crystal & theory & adatom–Zn bond length (shortest) at the lowest-barrier diffusion transition state [Å] & h$_{TS}$ of the easiest hop (zero at the clean surface's outermost atom) [Å] & Bader partial charge at the lowest-barrier hop's transition state [e] & magnitude of the adatom's Hirshfeld spin moment at the transition state of the lowest-barrier hop [μ_B] \\
\hline
a single Au adatom on Zn(0001) & r2SCAN+rVV10 & 2.51 & 2.12 & -0.54 & 0.00 \\